First-principles data

crystal; space group; system; method; remark; result
gas-phase dissociative ionization e⁻ + HfCp(OMe)2 → HfCp(OMe)⁺ + OCH3 + 2 e⁻; -; -; B2GP-PLYP-D3(BJ)//ωB97X-D3(BJ); not checked against measurements; thermochemical onset at 0 K 10.95 eV
bare NiAl(110); -; "surface Al atom (bonded to 2 Ni and Al, and to 2 F and Cl of the adsorbate; 1.5 Å above the adsorbate-free surface's top heavy atom) beside reacted ClF3 (split into Cl (on Al and Ni) and 3 × F (on Al)), coverage 1.08 per nm²"; RPBE ΔSCF on r²SCAN+rVV10 geometries; "its lab check passed, but had no case like this; its calibration, in a metal, may not carry over; other products may be lower"; Al 2p3/2 core-level binding energy (CLBE, Fermi-level reference, aligned to one measured peak) 73.62 eV
Si dangling bond (backed by two N and one O) with added O near the interface of SiO2 on Si3N4; -; z = 0.7 Å into amorphous Si₃N₄, with z = 0 at interface 2; r2SCAN; "one site in one model; shallow levels aren't counted; a lower structure may be missing; the passivant also bonds to other atoms; probably a metastable form"; stable charge state q for any E_F in the a-Si₃N₄ gap -1 e
wurtzite CdSe; -; C_{Se}, optimal growth conditions for doping, C at 0 eV and Se at -1.45 eV on a chemical-potential scale where the pure elements are 0; r²SCAN+rVV10 with HSE06 band edges; "an unsure finite-size correction; not checked against measurements"; defect formation energy at the valence band maximum (q = +4) 5.05 eV
dissociative attachment process e + IrCl₂ → Cl + IrCl⁻ in the gas phase; -; -; PBE0-D3(BJ)//ωB97X-D3(BJ); "not checked against measurements; a ground state's spin is unsure"; thermochemical onset at 0 K 2.18 eV
gas-phase reaction TeHCl → TeCl + H; -; -; PBE0-D3(BJ); -; "Te-H internuclear distance to the outgoing ligand in the undissociated reactant 1.661 Å; Σ(Wiberg-Mayer bond orders) to the leaving ligand 0.98; relaxed force constant of the breaking bond 269 N/m; Σq_Bader over the atoms of the leaving ligand, reactant state -0.21 e; bond snapping energy (electronic, unrelaxed fragments) 284 kJ/mol"
InGaZnO₄ with an amorphous structure; -; "H atom (of a hydroxyl; nearest O at 0.972 and 2.10 Å; its O has Zn at 1.95 Å (which has 4 O), Zn at 2.17 Å (4 O), In at 2.27 Å (6 O)) at interstitial H (charge -1; as a hydroxyl; nearest metals Zn at 2.3 Å, In at 2.4 Å, Zn at 2.4 Å, Zn at 2.5 Å and Zn at 2.8 Å)"; LAK on r²SCAN geometries; "such values missed their lab check, which had only other elements; a learned potential made the glass; it may ionize in a larger cell; metals trap two of the electrons, and in HSE06 such forms are almost never as stable as charge +1; includes a lasting rearrangement of the glass"; "²H quadrupolar coupling constant (C_Q) 0.277 MHz; electric field gradient asymmetry parameter 0.04"
TiAl; P4/mmm; interstitial B, most stable site, B next to 2 Al and 4 Ti; r2SCAN; run without spin, though r2SCAN would give the crystal moments; "partial charge on boron from Bader analysis -2.69 e; B Bader volume 16.8 Å3"
the gas-phase dissociation BMeCl → BMe + Cl; -; -; ωB97M-V//ωB97X-D3(BJ); not checked against measurements; bond dissociation energy (BDE) at 0 K 3.99 eV
Pt(C₂H₃N₃)(OH)(H₂O)₂⁺ (aq); -; "square planar, singlet, ligand bound by 1 ring N, protonated at ring N; ligand, in any protonation state: 1,2,4-triazole"; ωB97M-V/SMD//B3LYP-D4 with no outer waters; -; "Pt–N(ring) Wiberg bond index 0.50; WBO(Pt–OH) 0.57; WBI_min(Pt–OH2) 0.27; WBI_max(Pt–OH₂) 0.29"
gaseous HfCl4(py); -; name: tetrachloro(pyridine)hafnium; ωB97X-D3(BJ); -; "Hf Hirshfeld charge 0.59 e; Hirshfeld q_min(Cl) -0.22 e; maximum Cl partial atomic charge (Hirshfeld) -0.20 e; Hirshfeld charge on the pyridine ligand 0.25 e"
reaction Ru(CH2CHCH2)2(cod)(g) + 3 H2(g) → Ru(s) + 7 C2H4(g); -; cod: 1,5-cyclooctadiene; RPBE//rev-vdW-DF2; this method missed its lab check, putting depositions too far uphill; "reaction energy (electronic) -0.14 eV; ΔG_rxn (200 °C, each gas at 1 bar) -3.35 eV; ΔG_rxn (300 °C, each gas at 1 bar) -4.04 eV; ΔG_rxn (400 °C, each gas at 1 bar) -4.70 eV"
alpha-Al₂O₃; -; N_{O}–N_{O} pair, charge +1, spin 1/2, about C1 symmetry, nucleus: Al with 5 O at 1.85 to 1.97 Å and 1 N at 2.04 Å, 2.04 Å from the atom with the most spin; HSE06; the isotropic part lacks core polarization; "isotropic component of the aluminum-27 hyperfine interaction -9.56 MHz; ²⁷Al anisotropic hyperfine constant b (A∥ = a + 2b) 1.59 MHz"
a vacancy of N in free-standing monolayer h-BN; -; -; r²SCAN+rVV10; such values missed their lab check; "(+1/0) thermodynamic transition level above the valence band edge 2.04 eV; ε(+1/0) vs. vacuum -4.01 eV; (0/-1) thermodynamic transition level above the valence band edge 4.23 eV; ε(0/-1) vs. vacuum -1.81 eV"
Cu(111) (clean surface); -; "Hf(NO3)4 adsorbed on a full inhibitor layer of acetic acid (bound by AcOH → C2H3O2* + ½ H2; 6.7 per nm²), A = 1.48 nm², P = 10 Pa"; transition-state theory on optB88-vdW//r²SCAN+rVV10; "not checked against measurements; the adsorbed precursor has a lower state, perhaps behind a barrier; with estimated vibrations"; log10 θ_mol,eq (fractional, non-reactive) at 250 °C -7.1
Ge-doped anatase TiO₂ (2 Ge replacing Ti per 8 f.u.); -; C2/m, one SQS, σ_ij = 0; r²SCAN+rVV10; not checked against measurements; "average Ti–ligand bond length 1.943 Å; effective co-ordination number of titanium 6; average Ge–ligand bond length 1.894 Å; effective co-ordination number of germanium 6"
one Sb atom on suspended single-layer 1H-MoSe₂ with two adjacent Se2 double vacancies, each an empty column; -; -; RPBE on r²SCAN+rVV10 geometries; the same calculation in r2SCAN+rVV10 missed its lab check; "E_b at the lowest-energy site, relative to the free atom (positive = bound) 2.64 eV; saddle-point energy for passing through, measured from the free-atom limit -0.88 eV; energy relative to an adatom on the pristine sheet at its deepest site -2.72 eV; energy relative to an adatom on the pristine sheet at the transition state for passing through -0.95 eV"
3-atom Mo cluster on α-cristobalite SiO₂(101) at 4.9 Cl nm⁻²; -; energetically best mounded or standing shape; r²SCAN+rVV10; -; "shortest intracluster Mo–Mo distance 2.11 Å; shortest adsorbate–Cl(surface) distance 2.78 Å; Bader net charge on the supported cluster (positive = electron-deficient) 0.13 e; net spin magnetisation of the cluster by Hirshfeld partitioning 1.9 μ_B; binding energy of the cluster to the surface, relative to the free cluster in the same frozen geometry (positive if bound) 0.86 eV"
fluorinated monoclinic HfO2(-111), with 18.3 F per nm²; -; O atom (bonded to C, and to Hf of the surface) of intact adsorbed acetylacetone (enol), coverage 0.76 per nm²; HSE06 ΔSCF on r²SCAN+rVV10 geometries; "its lab check passed, but had no case like this; the surface is metastable, as it has a lower form; a bond of the surface opens"; "O 1s BE (vs. E_vac of the adsorbate-free surface, one-point calibration to experiment) 539.70 eV; O 1s core-level shift with respect to the substrate line 1.75 eV"
sublimation Sm(C2H12B2N)3(s) → Sm(C2H12B2N)3(g) (C2H12B2N has SMILES [BH3-][N+]([BH3-])(C)C); -; P21/c chain phase, primitive cell of 4 formula units; PBE0-D4//rev-vdW-DF2; the same calculation in rev-vdW-DF2 missed its lab check on differences between like compounds; "ΔE_sub (static, no vibrations) 113.6 kJ/mol; sublimation enthalpy at 298 K, estimated as the static lattice energy magnitude minus 2RT 108.7 kJ/mol; static sublimation energy (D4 dispersion term only) 117.8 kJ/mol"
elementary step MoHO₂Cl* + H* → MoO₂Cl* + H₂* on Mo(110); -; -; r²SCAN+rVV10//rev-vdW-DF2; this method puts whole depositions too far uphill; reaction energy relative to isolated adsorbed species, without coadsorbate interactions 0.87 eV
CO on Rh(111); -; -; rev-vdW-DF2; -; "adsorption zero-point energy difference, adsorbed minus free state 0.05 eV; adsorbate net charge from Bader charge analysis -0.33 e; change in work function due to adsorption of one adsorbate per 1.01 nm² 0.34 eV; highest harmonic wavenumber of the adsorbate 1731 1/cm"
pristine (001) facet of C54-type TiSi₂; -; "surface Ti atom (bonded to 8 Si, and to Cl and Ta of the adsorbate; level with the adsorbate-free surface's top heavy atom; one of 2 alike) beside reacted TaCl5 (split into Cl4Ta (on Si and Ti) and Cl (on Ti)), at a coverage of 0.64/nm²"; RPBE ΔSCF on r²SCAN+rVV10 geometries; "its lab check passed, but had no case like this; the thin slab distorts; the surface is metastable, as it has a lower form; its calibration, in a metal, may not carry over; other products may be lower"; Ti 2p3/2 core-level binding energy (CLBE, Fermi-level reference, aligned to one measured peak) 453.99 eV
w-ZnO containing uncompensated V_O at 6.25% of the O sites; -; Zn₄₈O₄₅ cell at its equilibrium lattice parameters; r²SCAN+rVV10; not checked against measurements; thickness-extensional coupling factor squared, k_t² 7.3 %
Cr-doped tetragonal (P42/nmc) HfO₂ with Cr on 6.25% of cation sites and compensating vacancies on 1.56% of O sites; -; fully relaxed, single Hf₃₀Cr₂O₆₃ SQS; r²SCAN+rVV10; the tetragonal cell is distorted, and is tetragonal only on average; "mean Born dynamical charge of Cr 3.27 e; mean Born dynamical charge of Hf 5.19 e; mean Born dynamical charge of O -2.57 e"
amorphous MoO3 with 4.1 OH per nm² (a model of molybdenum's native oxide); -; "reaction O-H* + MoCl5 → O-MoCl4* + HCl at a full inhibitor layer of 3-hexyne (bound by hexyne + H* → C6H11*; 2.7 per nm²), less one molecule per cell,, 1.46 nm² cell, gas at 10 Pa"; transition-state theory on rev-vdW-DF2//r²SCAN+rVV10; "not checked against measurements; from a constrained structure, not a true saddle; one patch of a glass that a learned potential made; the constraint may raise the top; the products lie above the transition state; with estimated vibrations"; "Arrhenius activation energy for reaction from the adsorbed state (400 °C) 0.47 eV; log k (base 10, k in s⁻¹) for the surface reaction from the adsorbed state at 400 °C 11.1; log10 of the reactive sticking coefficient at 400 °C -2.9"
clean (0001) surface of ruthenium in comparison with amorphous SiO₂ bearing 4.1 OH per square nanometer; -; "initial uptake of (1-ethyl-1,4-cyclohexadiene)(ethylbenzene)ruthenium after the inhibitor aniline (100 Pa; a full layer wherever it stays), gas-phase precursor at a pressure of 10 Pa"; transition-state theory on rev-vdW-DF2//r²SCAN+rVV10 (no better than guessing on published processes); "this method missed its lab check on sticking probabilities; first steps on ideal surfaces, not a film's selectivity; one patch of a glass that a learned potential made; the limits are for a further step that takes 1 s or no time; the reference surface relaxed to a lower form; the slab has a lower form; this approach missed its lab check on selectivity; uptake on Ru(0001) is rough; uptake on SiO2 is rough"; "log10 uptake-rate ratio, Ru(0001) over SiO₂, at 150 °C (lower bound) -12.4; log10 uptake-rate ratio, Ru(0001) over SiO₂, at 250 °C (lower bound) -9.8; log10 uptake-rate ratio, Ru(0001) over SiO₂, at 350 °C (lower bound) -7.9; upper estimate of log10 of the uptake rate on Ru(0001) relative to SiO₂ at 150 °C -6.3; upper estimate of log10 of the uptake rate on Ru(0001) relative to SiO₂ at 250 °C -2.0; upper estimate of log10 of the uptake rate on Ru(0001) relative to SiO₂ at 350 °C -0.7"
substitution of F⁻ for H₂O in [MoF₂(H₂O)₄]⁺ to form [MoF₃(H₂O)₃] in aqueous solution; -; -; r²SCAN-D4/SMD//B3LYP-D4 with no outer waters; "the same calculation in ωB97M-V/SMD missed its lab check; the method's mean absolute error on like measurements is 8.8 log units"; log10 K_assoc at T = 25 °C 16.8
complexation reaction [B(OH)₃] + C₂H₅NO₂ ⇌ [B(C₂H₄NO₂)(OH)₂] + H₂O in aqueous medium; -; ligand, in any protonation state: glycinate; ωB97M-V/SMD//B3LYP-D4 with 12 explicit outer waters; not checked against measurements, and ωB97M-V/SMD's mean absolute error on binding constants is 1.8 log units; "log K at 25 °C -2.7; standard Gibbs free energy of reaction at 25 °C 15.4 kJ/mol"
O vacancy near the amorphous HfO₂/amorphous Al₂O₃ interface; -; layer: amorphous Al₂O₃, distance from interface 2: 0.5 Å, bonded atoms: 2 Al + 1 Hf; HSE06; "one site in one model; a metastable level; this method missed its lab check"; "Fermi level above the amorphous HfO₂ VBM at which charge states +1 and 0 have equal formation energy 2.82 eV; thermodynamic transition level (+1/0), energy below the conduction band minimum of amorphous HfO₂ 2.73 eV; Fermi level above the amorphous Al₂O₃ VBM at which charge states +1 and 0 have equal formation energy 2.60 eV; thermodynamic transition level (+1/0), energy below the conduction band minimum of amorphous Al₂O₃ 2.84 eV"
reaction Sc(cyclo[CCHCHCHCH])(Me-amd)(Cp)* → Sc(Me-amd)(Cp)* + cyclo[CCHCHCHCH]* on Al/Sc-terminated Al3Sc(111); -; Me-amd: N,N'-dimethylacetamidinate; harmonic transition-state theory on RPBE//rev-vdW-DF2; -; "log10 of the forward rate constant in s⁻¹ at 200 °C 7.1; log10 of the forward rate constant in s⁻¹ at 300 °C 8.0; log10 of the forward rate constant in s⁻¹ at 400 °C 8.6; base-10 logarithm of the per-site reverse rate constant in s⁻¹ at 300 °C and unit coverages 6.6"
adsorbed CHC on CoSi(100) (mixed Co/Si termination, 13.7 Si/nm² preadsorbed); -; A = 1.17 nm²; rev-vdW-DF2; -; "adsorbate net charge from Bader charge analysis -2.05 e; ΔWF on adsorption -0.05 eV; highest harmonic wavenumber of the adsorbate 2976 1/cm"